Computed values

orthorhombic CaAl₂Se₄ (Cccm), at 600 K by r2SCAN+rVV10 => Λ_median of heat-carrying phonons 7.1 nm, thermal-conductivity-weighted median phonon group velocity 2.3 km/s, median relaxation time of heat-carrying phonons 3.0 ps
cubic La₃Au₃Bi₄ (I4̄3d), at 600 K by r2SCAN+rVV10 => Λ_median of heat-carrying phonons 29 nm, thermal-conductivity-weighted median phonon group velocity 1.7 km/s, median relaxation time of heat-carrying phonons 12 ps